Computed values

crystal & symmetry & method & lowest photon energy hν with α ≥ 10 μm⁻¹ [eV] & reflectance at 589 nm [%] & n(589 nm) & extinction coefficient at 589 nm & n(193 nm) & extinction coefficient at 193 nm \\
\hline
IrAsSe & P213 & DFT-PBEsol & 1.977 & 49.47 & 5.644 & 0.733 & 1.837 & 2.404 \\